Calculated properties

## am-HfO₂ with a surface OH concentration of 6.7 per nm², N atom (in C4H12HfN2; bonded to 2 C and Hf) of the adsorbed product of the step O-H* + O-Hf(NMe2)3* → (O)2Hf(NMe2)2* + HNMe2 (earlier: Hf(NMe2)4 binds at O-H and loses NMe2 as HNMe2), surface concentration Γ = 0.84 nm⁻²
HSE06 ΔSCF on r2SCAN+rVV10 geometries results
remark: not checked against measurements; one small patch, and a learned potential made the glass; the product may have lower forms
N 1s BE shift from N attached to 2 C and one Hf in TDMAHf vapor: -0.92 eV

## a-SiO₂ with F coverage of 4.1 nm⁻², N atom (bonded to 2 C and Hf; one of 3 alike) of intact adsorbed Hf(NEt2)4, surface concentration Γ = 0.69 nm⁻²
r2SCAN ΔSCF on r2SCAN+rVV10 geometries results
remark: not checked against measurements; one small patch, and a learned potential made the glass; the surface is metastable, as it has a lower form
N 1s binding energy shift with respect to N bonded to 2 C and Hf in gas-phase tetrakis(diethylamido)hafnium: 0.65 eV
initial-state part of the N 1s shift (relative to N bonded to 2 C and Hf in gaseous Hf(NEt2)4): 1.22 eV
final-state (screening) part of the N 1s shift (relative to N bonded to 2 C and Hf in gaseous Hf(NEt2)4): -0.57 eV